Simulation summary

| Crystal | Symmetry | Theory | Remark | Harmonic average of the effective mass of holes over crystal directions [mₑ] |
|---|---|---|---|---|
| BeMg2O3 | Imm2 | r2SCAN meta-GGA | doubtful | 1.173 |